## HBr adsorbed on fluorinated bixbyite Y2O3(111), with 9.3 F per nm², coverage 0.52 per nm², intact
HSE06-D3//r2SCAN+rVV10 results
remark: not checked against measurements; partly dissociated, with a bond stretched by over 18%; one of several forms of this termination; at best metastable, as a reacted form is lower in r2SCAN+rVV10; a bond of the surface opens
electronic adsorption energy ΔE_ads, exothermic negative: -0.63 eV

## Cu at the Σ3 (112)[1-10] symmetric tilt grain boundary (coherent twin) in bcc W, substituting for W, 8.13 solute atoms per nm²
PBEsol + Landauer transport results
remark: the same calculation in r2SCAN missed its lab check on pure metals' clean boundaries; the functionals differ widely on the added resistance; may not be converged
impurity-induced excess boundary resistance (resistance × area): 0.182 fΩ m²
areal resistance: 1.15 fΩ m²
1 − T̄ (T̄ = mean electron transmission probability): 51.3 %
ballistic Landauer conductance per unit area: 0.4482 ×10¹⁵ S/m²

## the transition state of the gas-phase oxidative addition Rh(hfac)(CO) + H2O → RhH(hfac)(OH)(CO), singlet path; hfac: hexafluoroacetylacetonate
ωB97X-D3(BJ) results
d(O–H) of the breaking bond: 1.56 Å
Mayer bond order of the breaking O–H bond: 0.27
r(Rh–O) for the bond being formed: 1.99 Å
BO_Mayer(Rh–O) of the forming bond: 0.76
r(Rh–H) for the bond being formed: 1.53 Å
BO_Mayer(Rh–H) of the forming bond: 0.75

## o-HfO2 (Pca21), defect pair of a carbon-for-oxygen substitution and a titanium-for-hafnium substitution, charge -1, spin 1/2, on the O site with 3 Hf at a mean 2.10 Å, about C1 symmetry, nucleus: Ti with 1 C at 1.89 Å and 6 O at 2.07 to 2.38 Å, part of the defect, 1.89 Å from the atom with the most spin
DD-PBE0 on HSE06 geometries results
remark: transition-metal guests' couplings missed their lab check; this charge is never the stable one; the electron may be partly the host's own; the orbital term is left out, and may be large
axial component of the ⁴⁷Ti hyperfine tensor, (A∥ − a_iso)/2: 2.42 MHz